Computed values

| formula | system | functional | remark | stacking energy relative to AbC AbC [meV per unit cell] | vertical distance between the nearest atomic planes of adjacent layers [Å] |
|---|---|---|---|---|---|
| parallel bilayer of SnSe2 with its upper layer shifted 7/12 of the cell's long diagonal from AbC CaB stacking | sites lettered from the bottom, anions in capitals, AbC AbC is at 1/3 | r2SCAN+rVV10 | not checked against measurements | 24.75 | 3.282 |